KGdS₂ (R3̄m, #166) was studied in DFT-HSE06, where its net moment equals 1.8 μB/atom.
Within MS-B86bl, the La₂AgGa₂(100) surface (P4/mbm, #127) (7.1 Å film) is found to have a work function of 2.7 eV.
ordered Ga₀.₄Al₀.₆Sb (Cm, #8) was studied in DFT-HSE06, where its mean distance from Sb to its 4 nearest neighbours equals 2.667 Å.
Within DFT-HSE06, the La₂IrRhB₂N₂(001) surface (P4̄m2, #115) (15.0 Å film) is found to have a calculated band gap of 0.0 eV.
MnNi6Cd (P4/mmm) was studied in DFT-r2SCAN, where its lattice constant a equals 5.170 Å, its lattice constant c equals 3.565 Å, its density equals 9.053 g/cm³, its mean distance to the nearest neighbour equals 2.513 Å and its mean distance from Cd to its 12 nearest neighbours equals 2.600 Å.
The (001) surface of HfAuIn (Cmcm) (8.4 Å film) was studied in DFT-PBEsol, where its work function equals 3.9 eV.
Within DFT-r2SCAN, a tellurium-for-zinc substitution (TeZn) in LiNbO3-type zinc metagermanate (1 in 8) (remark: doubtful: two programs disagree under PBEsol) is found to have a substitution energy of 6.0 eV.
Within r²SCAN+D3(BJ), a neutral Br-on-S antisite in LuSBr (Pmmn) (24-atom cell) is found to have a calculated widest gap near the Fermi level of 3.099 eV and a calculated gap between filled and empty levels of 0.000 eV.